When half-Heusler MnCoSb (F-43m) is calculated with DFT (PBEsol), the energy of formation is 0.4 eV per atom.